Calculated properties

Experiment gives unstrained SiO2 (amorphous, fused quartz glass) a density of 2.2 g/cm³ (293 K).
Task: estimate the DFT-PBE result for SiO2 [I-4] (-0.75% biaxial strain in the (110) plane).
Answer: lattice parameter c 5.048 Å, theoretical density 2.034 g/cc, average nearest-neighbor distance 1.623 Å, shortest bond length from O to its first coordination sphere 1.621 Å, distance from oxygen to the furthest atom in its first coordination sphere 1.629 Å and strain perpendicular to the (110) plane 0.153 %

Task: estimate the DFT-PBEsol result for GaCl2 (gallium dichloride) [No. 52] (remark: without LO-TO splitting).
Answer: ω_max(Γ) 374 cm^-1

Task: estimate the DFT-PBE result for PdB3P3 [Amm2].
Answer: average DOS within approximately ±0.2 eV of the Fermi level 0.129 states/eV per atom

Q: What does DFT-PBE give for the scandium indium gallium selenide Sc2InGaSe6 [No. 146] ((0001) biaxial strain, ε_∥ = +2%, ε_⊥ = 0) (remark: doubtful: the gap is so narrow that the bands may be inverted)?
A: The harmonic mean of the directional hole effective masses is 0.654 m_e.